intermetallic YMo (P2_1/c) by r²SCAN -> heat of formation 0.10 eV/atom
V2CS2 (R-3m) by r²SCAN -> heat of formation -0.80 eV/atom
barium cobalt iron nitride (Ba4CoFeN4) (P-1) by r²SCAN -> heat of formation -0.60 eV/atom
MoTaLaKO6 (F-43m) by r²SCAN -> heat of formation -2.83 eV/atom